Computed values

## platinum dialuminide (Fm-3m, No. 225), fluorite-type structure, in compression along [111], other stresses relaxed
r²SCAN results
remark: past the first instability in r2SCAN
dilatation ΔV/V_0 at an applied compressive strain of 20%: -8.5 %
dilatation ΔV/V_0 at an applied compressive strain of 22%: -9.7 %
dilatation ΔV/V_0 at an applied compressive strain of 24%: -10.5 %